compound	symmetry	case	theory	remark	hole effective mass (harmonic mean over directions) [m₀]
Sn2Pb2SSe3	P3m1	at 1.5 GPa	DFT-PBEsol	-	0.157
monoclinic AsSb3S3Te3	Pm, no. 6	-	r²SCAN+D3(BJ)	doubtful: the gap is so narrow that the bands may be inverted	0.189